First-principles data

Q: What does vdW-DF3-opt2 give for HgTe₃Zn₂ [Imm2]?
A: The energy of formation is -0.28 eV/atom.

Q: What does DFT (LDA) give for a neutral O vacancy (5-fold site) in Cd2SnO4 [Pbam] (28-atom cell, from the pure elements) (remark: doubtful: it includes the strain energy of another functional's geometry)?
A: The defect formation energy is 3.69 eV.

Q: What does EV93 give for AgAl₄Ge₂Y [R3̄m]?
A: The density of states within about 0.2 eV of the Fermi level is 0.200 states/eV per atom.

Task: estimate the DFT (PBEsol) result for AuGaGeSe₄ [C2].
Answer: volume 24.1 Å³/atom